Simulation summary

A Ga atom (bonded to 4 O; 2.54 Å from the defect) at interstitial H (charge -1; as a hydroxyl; nearest metals Zn at 2.5 Å, Ga at 2.5 Å, In at 2.6 Å, In at 2.7 Å and Zn at 3.0 Å) in amorphous InGaZnO4 of low density (5.24 g/cm³) was studied in r²SCAN (remark: such values missed their lab check; a learned potential made the glass; metals trap two of the electrons, and in HSE06 such forms are almost never as stable as charge +1; includes a lasting rearrangement of the glass), where its ⁷¹Ga QCC (C_Q) equals -22.0 MHz and its quadrupole asymmetry parameter η equals 0.50. an isolated pair of neutral S and Cd atoms (lowest electronic state found, relative to the separate atoms) was studied in scalar-relativistic CCSD(T) (remark: not checked against measurements), where its interatomic potential at 0.6 Å equals 820.7 eV, its interatomic potential at 0.7 Å equals 499.6 eV, its interatomic potential at 0.8 Å equals 297.6 eV, its interatomic potential at 0.9 Å equals 179.6 eV, its interatomic potential at 1 Å equals 111.5 eV and its interatomic potential at 1.1 Å equals 71.18 eV. The reaction SiHCl(g) → SiHCl* (addition to dangling bonds; the Si atom bridges the two sites) at two bonded surface atoms (bare Si and bare C) on 4H-polytype SiC(11-20) otherwise covered by H (slab model with a 1.07 nm² lateral cell) was studied in r2SCAN+rVV10, where its Si-Si internuclear distance across the new bond in the optimized product structure equals 2.26 angstrom and its Si-C bond length of the newly formed bond in the product equals 1.90 angstrom. The vacancy–H complex (Va_{Si}–Hᵢ) in quartz (O₂Si) (P3₂21, No. 154) (charge -1, atom: O with 1 Si at 1.56 Å, 1.4 Å from the defect) was studied in r²SCAN, where its net Bader charge on O in the ground state equals -1.53 e and its O Bader charge variation ΔQ with respect to the perfect lattice equals 0.09 e. Within r²SCAN, AlN in the wurtzite structure (σ = 0) (remark: the same calculation in HSE06 missed its lab check) is found to have a calculated E_g of 4.90 eV. The reaction O-[C4H12NSi]* + HfCp2Cl2 → O-Hf(C5H5)2Cl* + [C4H12NSi]Cl (HfCp2Cl2 = dichlorobis(cyclopentadienyl)hafnium) at a full inhibitor layer of bis(dimethylamino)dimethylsilane (bound by SiMe2(NMe2)2 + H* → SiC4H12N* + C2H7N; 1.7 per nm²), less one molecule per cell, on a-HfO₂ slab with 6.7 surface OH per nm² (1.19 nm² of surface per supercell) was studied in optB88-vdW//r2SCAN+rVV10 (remark: not checked against measurements; one patch of a glass that a learned potential made), where its reaction energy with the products still adsorbed, referenced to the separated reactants equals 0.59 eV and its reaction energy from the separated reactants to the separated products equals 0.70 eV. Ga substituting for one Pt atom at a depth of 4.6 Å in Pt(111) was studied in r2SCAN+rVV10 on rescaled rev-vdW-DF2 geometries (remark: the same calculation in rev-vdW-DF2 missed its lab check on pure metals), where its E_subst for Ga replacing Pt, with μ(Ga) = E(GaH₃, gas) − (3/2)E(H₂, gas) and μ(Pt) = E(solid Pt) per atom equals -3.46 eV. Within PBE0-D3(BJ)//ωB97X-D3(BJ), the gas-phase ion-pair formation e⁻ + CoMe2 → CoMe⁺ + CH3⁻ + e⁻ (remark: not checked against measurements) is found to have a reaction threshold energy from thermochemistry at 0 K of 9.65 eV.